Simulation summary

Formula	Symmetry	System	Theory	Remark	Result
amorphous Ga-Zn oxide (Ga:Zn = 2:1)	-	defect-free, quenched sample 3	r2SCAN ΔSCF	such values missed their lab check; a learned potential made the glass	avg. O 1s − Ga 2p BE separation shift (sample minus β-Ga2O3 crystal) -0.10 eV; Δ[EB(O 1s) − EB(Zn 2p)] (mean binding energies, relative to crystalline ZnO) -0.12 eV
diffusion of the pair of substitutional Ta and a vacancy on Si sites along the (112)[1-10] symmetric tilt grain boundary in C11b WSi2	-	-	DFT (PBEsol)	not checked against measurements; may depend on the cell's width	activation energy for migration along [1-10] 3.23 eV; lowest-direction migration energy relative to bulk 1.82 eV; migration barrier in the easiest direction minus the bulk's, plus the segregation energy -1.02 eV
substitutional Ga on an Hf site near the amorphous HfO2/amorphous InGaZn4O7 interface	-	a-HfO2 side, 1.0 Å from interface 1, site with 7 O nearest neighbors	hybrid DFT (HSE06)	one site in one model; includes a wider rearrangement of the stack; involves a charge at which the stack's own anions bond to each other; not converged with the cell's size; this method missed its lab check	trap energy ET − EV for the +1/-1 transition, with respect to the a-InGaZn4O7 valence band 1.45 eV; energy from the +1/-1 transition level up to the amorphous InGaZn4O7 CBM 1.02 eV; trap energy ET − EV for the +1/-1 transition, with respect to the a-HfO2 valence band 1.18 eV; energy from the +1/-1 transition level up to the amorphous HfO2 CBM 4.37 eV
gas-phase dissociation LaCp2H → LaCpH + Cp	-	-	r2SCAN-D4//ωB97X-D3(BJ)	not checked against measurements	BDE at 0 K 4.09 eV
a-GaZnO (Ga:Zn = 1:2)	-	Ga atom (neighbours O at 1.80, 1.84, 1.88 and 1.90 Å; nearest metal Zn at 3.11 Å), non-defective cell, melt-quench realization 5	r2SCAN ΔSCF	not checked against measurements; a learned potential made the glass	Ga 2p core-level binding energy shift relative to the Ga average in the defect-free film -0.21 eV
H–Si(100)(2×1) with one Si–H bond per dimer atom	-	band of the N-C stretch of CH2 bonded to C and N (mixed with the C-C stretch of CH3 bonded to C; the lower in wavenumber of 2 such; one mode per cell) at the reacting site after the step Si-H* + Hf(NEt2)4 → Si-Hf(NEt2)3* + HNEt2, slab model with a cell area of 1.2 nm²	DFT (PBEsol)	the product may have lower forms	average interatomic distance in the bonds that stretch 1.456 Å
initially bare amorphous InGaZnO4, then modified (O replaced by 2 F: 3.4 per nm²)	-	recoil ejection of GaF from the surface, kick along the outward normal to the group GaF as a whole with ligands that it shared with its neighbours, which has 2 Ga-O, 2 Ga-F and 1 F-Zn bonds to the surface and whose Ga lies 1.52 Å below the highest atom, 1.16 nm² cell at 0 K, one trajectory after a recoil of 14.89 eV, the departing fragment being the kicked atoms with any ligands that hung on them, less any that have broken away	r2SCAN molecular dynamics	a learned potential made the glass	peak force opposing the fragment's departure 7.26 eV/Å; rise of the departing fragment at the peak restoring force 0.61 Å
Ge(110), with one H on each top Ge atom	-	etch step (*Ge)(*GeH)2Ge• + Cl2(g) → (*Ge)(*GeH)2GeCl + Cl(g) (the dangling bond taking Cl from Cl2), 1.36 nm² cell	r2SCAN+rVV10	this method missed its lab check on barriers; no saddle was found; other bonds change too; semilocal DFT tends to lower or remove radicals' barriers; the barrier from the intact adsorbed state is unknown	effective activation energy Ea,eff (largest rise from any state to any subsequent state, desorption included) 1.55 eV
H_i near the SiO2/4H-SiC(0001) and (000-1) interfaces (structure model 3)	-	5.0 Å into the amorphous SiO2 from interface 1, the Si face, (0001), of 4H-SiC against SiO2, bonded to 1 O at charge +1, bonded to 1 Si at charge -1, Fermi level at the VBM of 4H-SiC, against H2 molecules	HISS	one site in one model; not checked against measurements	formation energy for a defect charge of +1 -0.65 eV; formation energy for a defect charge of 0 2.28 eV; formation energy for a defect charge of -1 4.18 eV
amorphous In-Zn oxide (In:Zn = 1:5)	-	Zn atom (neighbours O at 1.87, 1.96, 2.04, 2.07 and 2.45 Å; nearest metal Zn at 2.74 Å; 3.59 Å from the defect) at interstitial H (charge +1; as a hydroxyl; nearest metals Zn at 2.2 Å, Zn at 2.3 Å, Zn at 2.4 Å, Zn at 2.5 Å and Zn at 2.6 Å)	r2SCAN ΔSCF	not checked against measurements; a learned potential made the glass; without the cell's charged background, about 0.2 eV higher per unit of positive charge	Zn 2p core-level binding energy shift relative to the Zn average in the defect-free film 0.04 eV
diffusion of the pair of substitutional Mg and a vacancy on Al sites along the Σ3 (112)[1-10] symmetric tilt grain boundary in L12 Al3Sc	-	-	DFT (PBEsol)	not checked against measurements	segregation energy relative to the same defect in bulk Al3Sc (negative = favourable) -0.54 eV
AlN	-	vanadium incorporated on the aluminum sublattice, charge -1, spin 3/2, about C1 symmetry, nucleus: Al with 4 N at 1.84 to 1.91 Å, 3.14 Å from the atom with the most spin	hybrid DFT (HSE06)	the isotropic part lacks core polarization	isotropic hyperfine parameter a for ²⁷Al 5.38 MHz; b(²⁷Al) = (A∥ − A_iso)/2 0.48 MHz
a-InGaZnO (In:Ga:Zn = 1:1:4)	-	Ga atom (bonded to 4 O; 2.94 Å from the defect) at an O vacancy (charge +2; the missing O was bonded to 1 Ga and 2 Zn; nearest metals Zn at 2.1 Å, Zn at 2.3 Å, Ga at 2.9 Å, Zn at 3.1 Å and Zn at 3.2 Å)	LAK on r2SCAN geometries	such values missed their lab check; a learned potential made the glass	⁷¹Ga quadrupole coupling C_Q (eQV_zz/h) 28.1 MHz
m-HfO2	-	lutetium incorporated on the hafnium sublattice neighboring yttrium incorporated on the hafnium sublattice, charge -1, spin 1/2, about C1 symmetry, nucleus: O with 2 Hf at 1.99 to 2.11 Å and 1 Y at 2.17 Å, 2.92 Å from the atom with the most spin	r2SCAN on HSE06 geometries	this charge is never the stable one; in a test radical the isotropic part was over 25% off the all-electron value	Fermi contact hyperfine coupling a_iso of ¹⁷O -7.61 MHz; axial component of the ¹⁷O hyperfine tensor, (A∥ − A_iso)/2 -6.41 MHz
a-GaZnO (Ga:Zn = 1:1)	-	O atom (bonded to 2 Ga and 1 Zn; to 3 Ga and 1 Zn without the defect; 3.05 Å from the defect) at an O vacancy (charge 0; the missing O was bonded to 2 Ga and 1 Zn; nearest metals Ga at 1.2 Å, Ga at 1.7 Å, Zn at 2.7 Å, Ga at 3.1 Å and Zn at 3.3 Å)	LAK on r2SCAN geometries	such values missed their lab check; a learned potential made the glass	¹⁷O C_Q 3.95 MHz
a-InGaZnO (In:Ga:Zn = 1:4:1)	-	O atom (bonded to 2 In and 2 Ga; 2.69 Å from the defect) at an O vacancy (charge 0; the missing O was bonded to 2 Ga and 1 Zn; nearest metals Ga at 1.6 Å, Zn at 1.7 Å, Ga at 2.2 Å, Ga at 2.6 Å and In at 3.3 Å)	DFT (r2SCAN)	such values missed their lab check; a learned potential made the glass	¹⁷O C_Q 2.60 MHz; asymmetry parameter of the nuclear quadrupole interaction 0.78
h-BN	P63/mmc, #194	boron-on-nitrogen antisite neighboring a nitrogen-on-boron antisite, q=-1, S=1/2, approx. C1, expt. lattice	hybrid DFT (HSE06)	this charge is never the stable one	total spin population on the B atoms 0.89 electrons; total spin population on the N atoms 0.11 electrons
entrance-channel complex of the gas-phase Rh(OH)2Cl + H2O → Rh(OH)3 + HCl protolysis	-	in the singlet electronic state	ωB97M-V//ωB97X-D3(BJ)	not checked against measurements	enthalpy relative to the separated reactants at 298 K -69.9 kJ/mol
hafnon (HfO4Si)	-	aluminum incorporated on the silicon sublattice neighboring phosphorus incorporated on the silicon sublattice, charge +1, spin 1/2, about Cs symmetry, nucleus: Hf with 8 O at 2.06 to 2.29 Å, 2.2 Å from the atom with the most spin	hybrid DFT (HSE06)	the isotropic part lacks core polarization	isotropic hyperfine coupling constant of ¹⁷⁷Hf -14.1 MHz; axial part (A∥ − A_iso)/2 of the ¹⁷⁷Hf hyperfine tensor -0.82 MHz
sinoite (N2OSi2)	-	carbon incorporated on the nitrogen sublattice neighboring phosphorus incorporated on the silicon sublattice, charge state +1, C1 symmetry	HSE06 at r2SCAN's lattice	-	bond length r(P–O) in the defect centre 1.557 Å; bond length r(C–P) in the defect centre 1.733 Å
wurtzite GaN with Li on 2.08% of the cation sites and Si on 4.17% of the cation sites	-	stress-free, one quasi-random Ga45Si2LiN48 cell, lowest unconstrained path found for polarization reversal in 48 formula units	r2SCAN+rVV10	not checked against measurements	energy barrier for polarization reversal 114.4 meV per formula unit
the reaction CH4* → CH3* + H* on Si-terminated MnP-type RhSi(011) (axes b < a < c) precovered with 8.8 CH3 per nm²	-	1.58 nm² cell	harmonic transition-state theory on RPBE//rev-vdW-DF2	the layer rearranges into a lower form than its reference; the layer has a lower arrangement that the search missed; the barrier may be too high, as the path starts above the reactants' lowest state; counts from the reactant's rearranged layer; the top may be too high, as its layer is in a higher form than the reactant's; the search may have missed a lower arrangement of the layer; the barrier may be too low, as DFT didn't follow the whole path	log10(k1/s⁻¹), forward step, T = 200 °C -18.2; log10(k1/s⁻¹), forward step, T = 300 °C -13.4; log10(k1/s⁻¹), forward step, T = 400 °C -10.1
β-Mo2N, clean (001) surface	-	ordered monolayer of the phosphonic acid C4H11O3P (R-PO(OH)2 → RPO3H* + ½ H2, R = butyl), grafting density 3.69 molecules/nm², 2 per simulation cell	rev-vdW-DF2	this kind of calculation missed its lab check; r2SCAN+rVV10's magnetism here may be an artefact; such tilts were far too large; protons moved, so the layer isn't quite the equation's product	tail tilt ⟨θ⟩ from the surface normal 59 degrees
a-InZnO (In:Zn = 5:1)	-	O atom (of a hydroxyl; neighbours In at 2.26 Å (which has 5 O), In at 2.26 Å (6 O), In at 2.30 Å (5 O); H at 1.020 Å; 1.02 Å from the defect) at interstitial H (charge +1; as a hydroxyl; nearest metals In at 2.6 Å, In at 2.6 Å, In at 2.6 Å, In at 2.8 Å and Zn at 2.8 Å)	r2SCAN with half a core hole	such values missed their lab check; a learned potential made the glass; includes a lasting rearrangement of the glass	oxygen K-edge absorption threshold shift ΔE relative to the same atom in the absence of the defect 1.82 eV; change in oxygen K-edge X-ray absorption centroid energy from that of the same atom without the defect 1.59 eV